Simulation summary

According to HSE, the Σ11 (332)[1-10] symmetric tilt grain boundary in diamond-cubic Si (remark: not checked against measurements; may depend on the cell's size) has a grain boundary energy of 0.429 J/m². According to GGA-PBEsol, the (212) TB in C11b WSi$_{2}$ (remark: not checked against measurements) has a grain boundary energy of 2.041 J/m². At the GGA-PBEsol level, the asymmetric 33.6° grain boundary (-2 -13 5)/(-3 -3 2) (Σ33) in bcc Nb (remark: not checked against measurements) shows a grain boundary energy of 1.28 J/m². According to GGA-PBEsol, the asymmetric 19.1° tilt grain boundary about [0001], (2 -3 1 0)/(1 -1 0 0) in hcp Ru (remark: not checked against measurements) has a grain boundary energy of 2.14 J/m².